| formula | symmetry | system | functional | remark | result |
|---|---|---|---|---|---|
| sodium orthogermanate | P-1 | - | HSE06 | - | clamped-ion dielectric permittivity ε(∞) 2.46; index of refraction 1.57; optical birefringence 0.010; sub-gap reflectivity R 0.049; electronic part of the polarisability (α_el) 9.46 Å³ per formula unit |
| Zr3O | R32 | at 600 K | r2SCAN | metallic, and in good metals electrons carry most of the heat; by r2SCAN, their part is 7.2 W/(m K) at 300 K; the lattice part leaves out scattering by electrons, so may be too high | κ_lat 5.6 W/mK; κ_lat without phonon-isotope scattering 5.8 W/mK; lattice contribution to the thermal conductivity with 100 nm grains 4.3 W/mK; lattice thermal diffusivity 2.5 mm²/s; C_V per unit volume 2.23 MJ/(m³ K); heat-capacity-weighted anharmonic linewidth (% of frequency) 1.4 |
| Ga2MoO6 | P42/mnm | - | r2SCAN | - | dν/dP of the highest-wavenumber mode 4.9 cm-1/GPa; Grueneisen coefficient of the highest-lying vibrational mode 1.27; γ_min for phonon modes with ω ≥ 50 cm-1 -4.6; bulk modulus 218 GPa |
| Na2PdH4 | I4/mmm | electrons | r2SCAN + SOC | - | maximum power factor divided by relaxation time at 300 K with a Seebeck coefficient magnitude of at least 100 μV/K 6.7 ×10¹⁰ W/(m K² s) |